{"formula": "BSe", "sg": "Fmm2", "xc": "LDA", "remark": "doubtful: it includes the strain energy of another functional's geometry", "energy difference ΔE with respect to the R-3m phase [meV atom⁻¹]": 19.76}